* V2RhPd2 [#139], (110) surface plane, 7.6 Å film: DFT-LDA (remark: doubtful: it includes the strain energy of another functional's geometry) surface energy per unit area 2.76 J m-2
* VWMoRu [#216], (110) surface plane, 4.3 Å film: HSE06 hybrid DFT (remark: doubtful: it includes the strain energy of another functional's geometry) surface energy per unit area 2.87 J m-2
* TiAuAl [#107], (110) surface plane, 4.1 Å film: HSE06 hybrid DFT (remark: doubtful: it includes the strain energy of another functional's geometry) surface energy per unit area 1.56 J m-2
* CoAsS [#29], (010) surface plane, 5.5 Å film: MACE-MPA-0 (machine-learned potential) surface energy per unit area 1.18 J m-2
* Mg4Ag5Sn [P4/mmm], (110) surface, 4.8 Å film: r²SCAN+D3(BJ)-ATM surface energy per unit area 0.86 J m-2
* Mg3Ru2PtSn3 [P-62m], (10-10) surface, 12.9 Å film: BEEF-vdW (remark: doubtful: it includes the strain energy of another functional's geometry) surface energy per unit area 1.07 J m-2
* SrCo2GeN [#63], (100) surface plane, 3.9 Å film: r²SCAN+rVV10 surface energy per unit area 1.57 J m-2
* Ti4InSiC2 [#187], (11-20) surface plane, 7.7 Å film: vdW-DF2 (remark: doubtful: it includes the strain energy of another functional's geometry) surface energy per unit area 1.90 J m-2